Formula, Space group, Method, C44 [GPa], Voigt-Reuss-Hill Poisson ratio ν_VRH, Aggregate compressional wave velocity VP [km s⁻¹], Transverse acoustic velocity vT in polycrystalline form [km s⁻¹], Debye temperature from elastic wave velocities [K]
Ag₅AuIn₂, "I4/mmm, #139", PET-OMAD-S (machine-learned potential), 28.32, 0.401, 3.330, 1.356, 175.1